Simulation summary

Q: What does HSE06 give for antifluorite ReK2Cl6?
A: The calculated band gap is 2.72 eV.

Task: estimate the r2SCAN+rVV10 result for cubic BiCs3Br6 [Fm-3m, no. 225].
Answer: calculated band gap 3.81 eV

Q: What does r2SCAN+U give for Cs3NiO2(O2)2 [P-1]?
A: The calculated band gap is 0.49 eV.

Task: estimate the r2SCAN+U result for orthorhombic CrInRbF4 [Cccm, no. 66].
Answer: calculated band gap 1.31 eV

Task: estimate the r2SCAN+rVV10 result for rhombohedral SnCl2 [R-3, no. 148].
Answer: calculated band gap 3.78 eV
As measured, SnCl2 (Pnma) has a band gap of 3.9 eV.

Q: What does r2SCAN give for tetragonal Pb15Pd2 [I4/m, no. 87]?
A: The calculated band gap is 0.00 eV.

Q: What does HSE06 give for K2NbTlPo4 [I-42m]?
A: The calculated band gap is 1.40 eV.

Task: estimate the r2SCAN+rVV10 result for InSb2Se3 [P-3m1].
Answer: calculated band gap 0.00 eV

Task: estimate the HSEsol result for monoclinic Ag2KI3 [P2_1/m, no. 11].
Answer: calculated band gap 3.24 eV

Q: What does HSE06 give for orthorhombic CaGa2O7B2 [Ama2, no. 40]?
A: The calculated band gap is 5.80 eV.

Q: What does HSE06 give for cubic ZrMgLa2O6 [Fm-3m, no. 225]?
A: The calculated band gap is 4.24 eV.

Task: estimate the r2SCAN+U result for RbMnCl4 [P4/mmm].
Answer: calculated band gap 0.00 eV

Q: What does r2SCAN+rVV10 give for trigonal ThNaKF6 [P-3, no. 147]?
A: The calculated band gap is 7.48 eV.

Task: estimate the r2SCAN+D4 result for GeH4 [P-43m].
Answer: calculated band gap 6.46 eV

Task: estimate the PBEsol result for orthorhombic RePb2O5 [Ibam, no. 72].
Answer: calculated band gap 0.00 eV

Q: What does HSE06 give for Tl3ScF6 [P21/c]?
A: The calculated band gap is 4.98 eV.

Q: What does HSE06 give for trigonal HfLi2F6 [P-31m, no. 162]?
A: The calculated band gap is 9.91 eV.

Q: What does PBE give for Li3Sr3SbP2 [P-62m]?
A: The calculated band gap is 1.09 eV.

Task: estimate the HSE06 result for LiDySe2 [R-3m] (remark: 4f levels left out).
Answer: calculated band gap 2.26 eV

Task: estimate the r2SCAN result for tetragonal Fe8Ba3As8 [P4/mmm, no. 123].
Answer: calculated band gap 0.00 eV

Task: estimate the r2SCAN result for tetragonal CuKH2 [I4/mcm, no. 140].
Answer: calculated band gap 0.71 eV

Q: What does HSE06 give for LuAgCdTe3 [R3m]?
A: The calculated band gap is 1.68 eV.

Q: What does r2SCAN give for hexagonal Mo3RbTe3 [P6_3/m, no. 176]?
A: The calculated band gap is 0.00 eV.

Q: What does r2SCAN give for hexagonal PtLuGe [P-62m, no. 189]?
A: The calculated band gap is 0.00 eV.